First-principles data

r2SCAN meta-GGA predicts that In3GaAlSb5 (space group R3m) (+4.5% shear strain between [0001] and [1-100]) has a wavenumber of the lowest-lying optical phonon at the Brillouin zone centre (negative if imaginary) of 27.41 1/cm.
MACE-MPA-0 (machine-learned potential) gives Mg$_{3}$SnTe$_{4}$ (space group R$\bar{3}$m) a wavenumber of the lowest-lying optical phonon at the Brillouin zone centre (negative if imaginary) of 43.82 1/cm.